monoclinic K₂TeBr₆
functional: r²SCAN+rVV10 shifted to the HSE06 gap
photon energy at which the direct absorption coefficient reaches 1 μm⁻¹: 3.02 eV
calculated E_onset − Eg: 0.26 eV
photon energy at which the direct absorption coefficient reaches 10 μm⁻¹: 3.15 eV
coefficient of direct absorption for 589 nm light: 0.00 per μm
ideal solar cell efficiency η (thickness L = 0.5 μm, direct absorption): 3.8 %

hexagonal Sc₃FeGa₃Sn₂ in P-62m
functional: r²SCAN
largest sphere-integrated spin magnetic moment: 1.45 μ_B